Simulation summary

Within r2SCAN+rVV10, the reaction Si-CH3 + NH3 → Si-NH2 + CH4 of one molecule with one Si-CH3 bond in hydrogenated amorphous silicon carbonitride (SiCN:H) with 39% H (modelled as Si36N22C28H54) (at one 1.87 Å bond picked as typical, with the attacked Si bonded to 1 N and 3 C, and the leaving C to 3 H and 1 Si at angles of 105°, 113° and 116° to the bond, at the transition state) (remark: the glass is a bond-switching model) is found to have a Bader charge of the attacked Si of 2.88 e, a Bader charge of the leaving C of -0.44 e, a Bader charge of the molecule's N of -1.58 e and a Bader charge of the transferred H of 0.50 e.

Within r2SCAN+rVV10, the reaction Si-CH3 + H2O → Si-OH + CH4 of one molecule with one Si-CH3 bond in organosilicate glass (SiCOH) with two methyl groups to three Si (modelled as Si27C18O45H54) (at one 1.83 Å bond picked for a low transition state, with the attacked Si bonded to 3 O and 1 C, and the leaving C to 3 H and 1 Si at angles of 110°, 111° and 113° to the bond, before the molecule comes) (remark: the glass is a bond-switching model) is found to have a Bader charge of the attacked Si of 3.15 e and a Bader charge of the leaving C of -0.80 e.

The reaction Si-Si + H2O → Si-OH + H-Si of one molecule with one Si-Si bond in hydrogenated amorphous silicon carbide (SiC:H) with 42% H (modelled as Si40C44H60) (at one 2.41 Å bond picked as typical, with the attacked Si bonded to 3 C and 1 Si, and the leaving Si to 3 C and 1 Si at angles of 100°, 104° and 118° to the bond, before the molecule comes) was studied in r2SCAN+rVV10 (remark: the glass is a bond-switching model), where its Bader charge of the attacked Si equals 2.09 e and its Bader charge of the leaving Si equals 1.99 e.